Simulation summary

HfGeTiO6 (space group Imm2, orthorhombic)
functional: GGA-PBEsol
remark: doubtful
hole effective mass mh* harmonically averaged over directions: 0.952 m₀

orthorhombic SiSe2 (space group Ibam), +1% biaxial strain in the (100) plane
functional: rev-vdW-DF2
hole effective mass mh* harmonically averaged over directions: 1.223 m₀

Tl3AsO3 (space group R3m, rhombohedral)
functional: rSCAN
hole effective mass mh* harmonically averaged over directions: 1.029 m₀

Zr2SSe3, sheet
functional: DFT-LDA
hole effective mass mh* harmonically averaged over directions: 0.159 m₀

InSc3O6 (space group R3, rhombohedral)
functional: GGA-PBEsol
hole effective mass mh* harmonically averaged over directions: 2.165 m₀

Sc5InN6 (space group C2/m, monoclinic)
functional: GGA-PBE
hole effective mass mh* harmonically averaged over directions: 0.550 m₀

m-ZrO2, +2% [001] uniaxial strain
functional: GGA-PBE
remark: doubtful
hole effective mass mh* harmonically averaged over directions: 2.551 m₀

LaLuAl2O6 (space group P4/mmm, tetragonal)
functional: GGA-PBEsol
hole effective mass mh* harmonically averaged over directions: 1.348 m₀

LiAlC (space group P63/mmc, hexagonal)
functional: PBE+D3(BJ)
remark: doubtful
hole effective mass mh* harmonically averaged over directions: 0.603 m₀

BiNbO4 (space group Cmmm, orthorhombic)
functional: GGA-PBEsol
hole effective mass mh* harmonically averaged over directions: 0.355 m₀

TiSnSi2O8 (space group Pmmm, orthorhombic)
functional: GGA-PBEsol
hole effective mass mh* harmonically averaged over directions: 1.648 m₀
modulus of rigidity (Hill average): 127.1 GPa
E_Hill: 324.0 GPa
Poisson's ratio (Hill): 0.275
longitudinal acoustic velocity (polycrystalline average): 9.014 km/s

SnSi7C8 (space group Cm, monoclinic)
functional: DFT-LDA
hole effective mass mh* harmonically averaged over directions: 0.697 m₀

ZrSi3C4 (space group P3m1)
functional: GGA-PBE
hole effective mass mh* harmonically averaged over directions: 0.223 m₀

Ba2GeTe3 (space group P-3m1, trigonal)
functional: DFT-LDA
remark: doubtful
hole effective mass mh* harmonically averaged over directions: 1.981 m₀

ScGa2AlO6 (space group Cm, monoclinic)
functional: DFT-LDA
hole effective mass mh* harmonically averaged over directions: 2.364 m₀

Al2AsSb (space group P3m1), -1% uniaxial strain along [0001]
functional: PBE+D3(BJ)
hole effective mass mh* harmonically averaged over directions: 0.242 m₀
E_strain: 0.948 meV/atom
uniaxial stress (tension positive): -1.180 GPa

AgCuCl2 (space group P3m1, trigonal), biaxial ε∥ = +3.6%, (0001) plane
functional: r²SCAN
remark: doubtful
hole effective mass mh* harmonically averaged over directions: 1.186 m₀

Zn3InScO6 (space group R3m, rhombohedral), at the lattice parameters of Zn3InAlO6
functional: GGA-PBEsol
hole effective mass mh* harmonically averaged over directions: 1.230 m₀

CdSiCS (space group P3m1, trigonal), -0.5% [0001] uniaxial strain
functional: PW91
hole effective mass mh* harmonically averaged over directions: 0.485 m₀

rocksalt CsF (space group Fm-3m, cubic)
functional: GGA-PBEsol
hole effective mass mh* harmonically averaged over directions: 1.802 m₀

Mg2ZrO4 (space group Imma, orthorhombic), +2% [010] uniaxial strain
functional: GGA-PBEsol
remark: doubtful
hole effective mass mh* harmonically averaged over directions: 1.299 m₀

MgZn5O6 (space group Cm, monoclinic), -2% [100] uniaxial strain
functional: GGA-PBEsol
hole effective mass mh* harmonically averaged over directions: 0.574 m₀
E_strain: 1.773 meV/atom
uniaxial stress (tension positive): -2.252 GPa

NaLiCu2Se2 (space group Immm, orthorhombic)
functional: GGA-PBEsol
hole effective mass mh* harmonically averaged over directions: 0.891 m₀

TaNb2PO10 (space group Pm, monoclinic)
functional: MS2
remark: doubtful
hole effective mass mh* harmonically averaged over directions: 6.878 m₀

Sn2SbPCl2, ultrathin sheet, at the lattice parameters of Sn2AsPCl2
functional: r2SCAN+SOC
hole effective mass mh* harmonically averaged over directions: 0.157 m₀

BaSrHf2O6 (space group P4/mmm, tetragonal), biaxial ε∥ = +1.6%, (110) plane
functional: RPBE
remark: doubtful
hole effective mass mh* harmonically averaged over directions: 1.394 m₀

Ge2SiN4 (space group Pm), +2% biaxial strain in the (001) plane
functional: PBE+D3(BJ)
hole effective mass mh* harmonically averaged over directions: 1.364 m₀

PbTi2SnO6 (space group Fm-3m, cubic)
functional: DFT-LDA
hole effective mass mh* harmonically averaged over directions: 0.384 m₀

Sr2MgWO6 (space group I4/m), +1% uniaxial strain along [001], other dimensions held
functional: DFT-LDA
remark: doubtful
hole effective mass mh* harmonically averaged over directions: 1.982 m₀

BaNiF4 (space group Cmc21, orthorhombic), +1.5% strain along the [100] axis, no transverse cell relaxation
functional: LAK
remark: doubtful
hole effective mass mh* harmonically averaged over directions: 8.556 m₀

SnSi3O8 (space group Cmmm, orthorhombic), applied [010]–[001] shear of +3.38%
functional: GLLB-SC
hole effective mass mh* harmonically averaged over directions: 1.668 m₀

Ge3Si3N8 (space group C2), -0.5% uniaxial strain along [100]
functional: PBEsol+D3(BJ)
remark: doubtful
hole effective mass mh* harmonically averaged over directions: 1.380 m₀